* ZnTiO3 [#36]: PBEsol Debye temperature from elastic constants 538.0 K
* TiRu4Si2Ge [#47]: PBEsol Debye temperature from elastic constants 485.1 K
* TaAlCo2Cu2 [#44]: EAM (force field) Debye temperature from elastic constants 341.1 K
* Yb2Ni4AsP3 [#38]: r²SCAN Debye temperature from elastic constants 387.5 K